DFT results

| Formula | Space group | Case | Theory | Remark | Result |
|---|---|---|---|---|---|
| ZrSrO₃ | Pnma, no. 62 | sheared by +6.75% between the [010] and [100] axes | r²SCAN | without LO-TO splitting | top zone-centre optical mode 791 cm⁻¹ |
| CaGa2SiPN3 | Cm | - | SevenNet-0 (machine-learned potential) | - | elastic Debye temperature θD 360.5 K |
| AlCr | Cmcm, no. 63 | - | PET-OMat-S (machine-learned potential) | - | wavenumber of the lowest-lying optical phonon at the Brillouin zone centre (negative if imaginary) -92.60 cm⁻¹ |
| CoRhMo₂ | Pmmm, no. 47 | - | PET-MAD-S 1.6 (machine-learned potential) | - | wavenumber of the lowest-lying optical phonon at the Brillouin zone centre (negative if imaginary) 110.6 cm⁻¹ |